Crystal	Symmetry	Case	Theory	Remark	κ_L at 200 K [W/m·K]	κ_L at 400 K [W/m·K]	κ_L at 600 K [W/m·K]
zincblende CdTe	-	Zn at the Cd position, neutral, defect concentration 1 × 10²⁰ cm⁻³	PBEsol (partly with r2SCAN force constants) + T-matrix and Boltzmann transport	the same calculation in r2SCAN missed its lab check; a lower structure may have been missed; this charge state may not be the stable one	9.04	3.94	2.31
zincblende InAs	F-43m	Zr at the In position, charge state +1, free-carrier scattering neglected, defect concentration 1 × 10²⁰ cm⁻³	r2SCAN + T-matrix and Boltzmann transport	this method missed its lab check on dopants that give free carriers; the defect's scattering is probably a little low; the host's gap nearly or wholly closes in this functional	21.9	12.0	7.99
periclase (MgO)	-	Ga at the Mg position, charge state +1, free-carrier scattering neglected, defect concentration 1 × 10²⁰ cm⁻³	PBEsol (partly with r2SCAN force constants) + T-matrix and Boltzmann transport	the same calculation in r2SCAN missed its lab check on dopants that give free carriers; the defect's scattering is probably a little low	64.9	33.3	21.6
zincblende GaAs	-	Fe at the Ga position, neutral defect with 5 unpaired electrons, concentration 1 × 10²⁰ cm⁻³	r2SCAN + T-matrix and Boltzmann transport	this method missed its lab check; leaves out scattering by the defect's spin or reorientation; the change in the bonds probably reaches beyond the atoms calculated	54.1	26.8	17.4
β-Ga2O3	C2/m	Er on Ga's site, octahedral Ga site, neutral, 1e20 defects/cm³, averaged over directions	PBEsol (partly with r2SCAN force constants) + T-matrix and Boltzmann transport	the same calculation in r2SCAN missed its lab check	18.9	9.75	6.72
diamond-cubic Ge	-	Be at a substitutional site, charge state -2, free-carrier scattering neglected, defect concentration 1 × 10²⁰ cm⁻³	HSE06 (partly with r2SCAN force constants) + T-matrix and Boltzmann transport	the same calculation in r2SCAN missed its lab check on dopants that give free carriers; from a small supercell, whose images affect the defect strongly	75.4	39.5	26.7
zincblende SiC	-	vanadium at the C position, defect charge +3, off-center V resembling an interstitial next to a vacancy, scattering by free carriers excluded, 1e20 defects per cm³	PBEsol (partly with r2SCAN force constants) + T-matrix and Boltzmann transport	the same calculation in r2SCAN missed its lab check on dopants that give free carriers; the defect's scattering is probably a little low; may not be converged in the phonon mesh	210	122	90.4
β-Si₃N₄	P6₃/m	Pt at the Si position, charge state -4, off-center Pt, free-carrier scattering neglected, defect concentration 1×10²⁰ cm⁻³, directionally averaged	HSE06 (partly with r2SCAN force constants) + T-matrix and Boltzmann transport	the same calculation in r2SCAN missed its lab check on dopants that give free carriers; the defect's scattering is probably a little low; this method makes the pure crystal's conductivity far too high	52.4	37.6	30.5
wurtzite GaN	P63mc	Nb on Ga's site, charge +2, no free-carrier scattering, 1e20 defects/cm³, averaged over directions	HSE06 (partly with r2SCAN force constants) + T-matrix and Boltzmann transport	the same calculation in r2SCAN missed its lab check on dopants that give free carriers; the defect's scattering is probably a little low; from a small supercell, whose images affect the defect strongly	240	116	79.1
Si-I	-	Ir at a substitutional site, charge state +1, free-carrier scattering neglected, defect concentration 1 × 10²⁰ cm⁻³	HSE06 (partly with r2SCAN force constants) + T-matrix and Boltzmann transport	the same calculation in r2SCAN missed its lab check on dopants that give free carriers; from a small supercell, whose images affect the defect strongly	79.0	50.1	37.4
alpha-Al₂O₃	-	interstitial H, defect charge -1, conc. 1E20 cm-3, w/o free-carrier scattering, directional avg.	PBEsol (partly with r2SCAN force constants) + T-matrix and Boltzmann transport	the same calculation in r2SCAN missed its lab check on dopants that give free carriers; the defect's scattering is probably a little low	56.1	22.8	14.9
C	Fd-3m	Sn on C's site, neutral, 1e20 defects/cm³	HSE06 (partly with r2SCAN force constants) + T-matrix and Boltzmann transport	the same calculation in r2SCAN missed its lab check; from a small supercell, whose images affect the defect strongly	685	473	434
zincblende InP	F-43m	Sc at the In position, neutral, defect concentration 1 × 10²⁰ cm⁻³	r2SCAN + T-matrix and Boltzmann transport	this method missed its lab check	38.1	22.2	15.4
wurtzite AlN	P63mc	interstitial B, charge +1, no free-carrier scattering, 1e20 defects/cm³, averaged over directions	r2SCAN + T-matrix and Boltzmann transport	this method missed its lab check on dopants that give free carriers; the defect's scattering is probably a little low	254	123	85.4
zinc-blende GeSi	F-43m	Pd on Si's site, ordered model, neutral, 1e20 defects/cm³	r2SCAN + T-matrix and Boltzmann transport	this method missed its lab check; may not be converged in the phonon mesh; rough, as its electronic state depends on the k-points; the real, disordered material conducts heat much less well; rough, as an atom is too loosely held to be harmonic	20.1	16.9	14.5
GaInZnO₄	R3m	Ca at the Zn position, ordered model, q = 0, defect density 1e20 cm⁻³, orientational average	PBEsol (partly with r2SCAN force constants) + T-matrix and Boltzmann transport	the same calculation in r2SCAN missed its lab check; the real, disordered material conducts heat much less well	35.0	15.1	9.56
zincblende BN	-	P at the B position, q = +1, 1 unpaired spin, defect density 1e20 cm⁻³, without phonon-carrier scattering	PBEsol (partly with r2SCAN force constants) + T-matrix and Boltzmann transport	the same calculation in r2SCAN missed its lab check on dopants that give free carriers; the defect's scattering is probably a little low; leaves out scattering by the defect's spin or reorientation	917	362	282
B3 AlAs	-	Ru at the Al position, charge state +1, free-carrier scattering neglected, defect concentration 1 × 10²⁰ cm⁻³	r2SCAN + T-matrix and Boltzmann transport	this method missed its lab check on dopants that give free carriers; the defect's scattering is probably a little low	62.3	35.7	25.3
wurtzite ZnO	P63mc	C on O's site, neutral, 2 unpaired electrons, 1e20 defects/cm³, averaged over directions	HSE06 (partly with r2SCAN force constants) + T-matrix and Boltzmann transport	the same calculation in r2SCAN missed its lab check; leaves out scattering by the defect's spin or reorientation; the change in the bonds probably reaches beyond the atoms calculated; from a small supercell, whose images affect the defect strongly	46.3	25.2	17.0
B3 AlSb	-	P at the Al position, neutral, defect concentration 1 × 10²⁰ cm⁻³	HSE06 (partly with r2SCAN force constants) + T-matrix and Boltzmann transport	the same calculation in r2SCAN missed its lab check; from a small supercell, whose images affect the defect strongly	22.9	15.4	11.6
zinc-blende GaP	F-43m	Sn on Ga's site, charge +1, no free-carrier scattering, 1e20 defects/cm³	r2SCAN + T-matrix and Boltzmann transport	this method missed its lab check on dopants that give free carriers; the defect's scattering is probably a little low	85.4	44.7	30.5
rutile SnO₂	-	In at the Sn position, defect charge -1, conc. 1E20 cm-3, w/o free-carrier scattering, directional avg.	r2SCAN + T-matrix and Boltzmann transport	this method missed its lab check on dopants that give free carriers; the defect's scattering is probably a little low	72.0	31.5	20.1